{"formula": "C₂Y₃", "sg": "P-3m1", "xc": "r2SCAN with the coupling to phonons", "electronic heat capacity coefficient calculated with r2SCAN, after any correction for spin-orbit interaction [mJ/(mol K²)]": 4.44}
{"formula": "Li6MgU2O7N2", "sg": "C2/m", "xc": "DFT (r2SCAN)", "net spin moment [μB/atom]": 0.00}
{"formula": "LiCrN2", "sg": "I-42d", "xc": "SCAN", "maximum on-site magnetic moment [μ_B]": 1.01, "saturation magnetic polarisation Js [T]": 0.27, "magnitude of the spin polarization at the Fermi level [%]": 100, "energy gain of the FM state over the most stable alternative spin configuration [meV per magnetic atom]": 70}
{"formula": "Ga₃Pt₁₀Zn₇", "sg": "Pmm2", "xc": "DFT (r2SCAN)", "net spin moment [μB/atom]": 0.00}
{"formula": "AsS₃Sc", "sg": "Cmc2₁", "xc": "DD-r2SCANH with spin-orbit coupling", "excess of the smallest direct bandgap over the fundamental bandgap at the DD-r2SCANH level [eV]": 0.50}
{"formula": "SiTa₂V₃", "sg": "P6₃/mmc", "xc": "DFT (r2SCAN)", "r2SCAN square-wire resistivity ρ (w = 8 nm, T = 300 K) [μΩ cm]": 58.4}
{"formula": "AgGaHg₂Te₄", "sg": "Pmn2₁", "xc": "r2SCAN+rVV10", "atomic volume [Å3/atom]": 32.4}
{"formula": "Si6Sb3As", "sg": "R3m", "xc": "HSE06+D3", "computed minimum direct band gap [eV]": 0.52, "D_calc [g/cm³]": 4.20, "decomposition energy (negative if stable) [meV per atom]": 134}
{"formula": "Y2CS", "sg": "Fd-3m", "xc": "hybrid DFT (HSE06)", "computed minimum direct band gap [eV]": 0.37, "D_calc [g/cm³]": 4.88}
{"formula": "BaLiN", "sg": "Pnma", "xc": "r2SCAN+rVV10", "average sound velocity vm [km/s]": 1.54, "maximum sound velocity over all directions [km/s]": 4.54, "speed of the slowest acoustic mode in its slowest direction [km/s]": 0.93, "characteristic acoustic impedance of the polycrystalline material [MRayl]": 17.0, "minimum lattice thermal conductivity at 300 K (Cahill model) [W m-1 K-1]": 0.50}
{"formula": "Mg₄O₃₀Zr₁₃", "sg": "P-1", "xc": "a fit to the RPA's screening (on r2SCAN's bands)", "range-separation parameter of the model dielectric function [Å⁻¹]": 1.41}
{"formula": "AgB₂Ba₂LiS₆", "sg": "P2₁/c", "case": "temperature: 300", "xc": "DFT (r2SCAN)", "lattice contribution to the c-axis thermal conductivity at 300 K from Boltzmann transport theory at the r2SCAN level [W m-1 K-1]": 0.38}
{"formula": "Ca₄O₉Ta₂", "sg": "P-3c1", "xc": "r2SCAN, Reuss's bound at 300 K", "bulk modulus (Reuss bound) at 300 K calculated with r²SCAN [GPa]": 121.1}
{"formula": "LaRu2RhB2", "sg": "Cccm", "xc": "DFT (r2SCAN)", "atomic volume [Å3/atom]": 13.5}
{"formula": "B₂NiO₆Ti", "sg": "R-3", "case": "temperature: 300", "xc": "Boltzmann equation in r2SCAN+U", "remark": "without scattering by spins", "κl,avg at T = 300 K from r²SCAN+U [W m-1 K-1]": 13.9, "r2SCAN+U BTE phonon thermal conductivity κph in the direction of poorest heat conduction at 300 K [W m-1 K-1]": 12.01, "ratio of maximum to minimum directional lattice thermal conductivity at 300 K from the Boltzmann transport equation with r2SCAN+U": 1.24}
{"formula": "Pb₂Se₅", "sg": "C2", "case": "(311) surface plane", "xc": "r2SCAN+rVV10", "specific surface energy [J m-2]": 0.30}
{"formula": "InS₂Tl", "sg": "I4cm", "xc": "DFT (r2SCAN)", "net spin moment [μB/atom]": 0.00}
{"formula": "NNb₁₃Zr", "sg": "P4/mmm", "xc": "DFT (r2SCAN)", "net spin moment [μB/atom]": 0.00}
{"formula": "Al₉F₂NO₁₄", "sg": "P-1", "case": "element: N, hole: whole", "xc": "r2SCAN, with a whole hole", "N K-edge energy at the first inflection point (full core hole) [eV]": 400.8, "position of the first N K-edge XANES peak (full core hole) [eV]": 401.2, "cross-section σ at the first nitrogen K-edge NEXAFS peak with a full 1s hole [Mb]": 7.130, "energy of the strongest N K-edge peak (full core hole) [eV]": 401.2}
{"formula": "Cu₂₁OTe₁₆", "sg": "Pm", "xc": "DFT (PBEsol)", "net spin moment [μB/atom]": 0.00}
{"formula": "Ba₃O₄Pd", "sg": "Cmcm", "xc": "hybrid DFT (HSE06)", "computed minimum direct band gap [eV]": 2.54, "bandgap calculated with spin–orbit coupling (SOC) [eV]": 2.03}
{"formula": "cubic La2O3", "sg": "Ia-3", "xc": "an optimally tuned hybrid (PBE-based)", "tuned fraction of short-range exact exchange [%]": 23.4, "second central moment of the Wannier function used in the tuning procedure [Å²]": 1.48}
{"formula": "AlBS₃", "sg": "Cmc2₁", "xc": "HSE06+D3", "ΔEf [eV atom⁻¹]": -0.79}
{"formula": "O₂Ti-OI", "xc": "hybrid DFT (HSE06)", "computed electronic band gap [eV]": 3.71, "lab value": "band gap = 3.2 eV (brookite)"}